First-principles data

CuAlW2O8 (C2/c); HSEsol; bulk modulus: 171 GPa
Sn₃Ge (Fm3̄m); r2SCAN+rVV10 (remark: doubtful: the k-mesh, or the interpolation on it, may be too coarse); density of states within about 0.2 eV of the Fermi level: 0.483 states/eV per atom; mean Fermi velocity: 13.44 10⁵ m/s
ScRuPtSn (I4̄m2); r2SCAN; resistivity from phonons at 300 K (in the basal plane): 38.13 μΩ cm; resistivity from phonons at 300 K (along c): 4.998 μΩ cm; electron-phonon coupling constant λ: 0.230; electrons' mean free path at 300 K: 18.09 nm
Ti4ZnC2S (P-6m2); SevenNet-0 (machine-learned potential); bulk modulus: 126 GPa
Ti₃Pt₂Au (P4/mmm), constrained to the Sc₃Pt₂Au lattice; PBEsol+SOC; density of states within about 0.2 eV of the Fermi level: 1.477 states/eV per atom; largest spin moment on one atom: 0.655 μB; largest orbital moment on one atom, in size: 0.029 μB
Mg₂Zn₂Se₃S (C2); LDA (remark: doubtful: it includes the strain energy of another functional's geometry); energy of formation: -0.99 eV/atom
D022 MoNi₃; PBEsol; lowest optical phonon at the zone centre (negative if imaginary): 197.7 cm⁻¹
Lu₃N₂ (P3̄m1); r2SCAN; energy of formation: -1.62 eV/atom